formula & case & functional & remark & result \\
\hline
oxygen vacancy near the interface between a HfO$_{2}$/SiO$_{2}$ stack and Si$_{0.5}$Ge$_{0.5}$(001) strained to the silicon lattice & 0.3 Å into the Si0.5Ge0.5 from interface 1, the upper (001) face of Si0.5Ge0.5 against SiO2, total charge 0, reaction: Si-Si + H2O → Si-OH + H-Si & HISS & one path at one site in one model; not checked against measurements & energy of the transition state with respect to the neutral site plus free H$_{2}$O 1.95 eV; relative energy of the final state (zero: separated neutral site and H$_{2}$O gas molecule) 0.11 eV \\
a regular Si-O bond near the interface of HfO2/SiO2 on Si0.75Ge0.25(001) strained to Si & 1.7 Å into the amorphous SiO2 from interface 1, the upper (001) face of Si0.75Ge0.25 against SiO2, total charge 0, reaction: among the atoms of Si-O + H2O, a step that breaks Hf-O and O-H and forms O-H and Si-O & HISS & one path at one site in one model; a more direct path may be much lower; an end point may not be fully relaxed; not checked against measurements & energy of the transition state with respect to the neutral site plus free H$_{2}$O 1.59 eV \\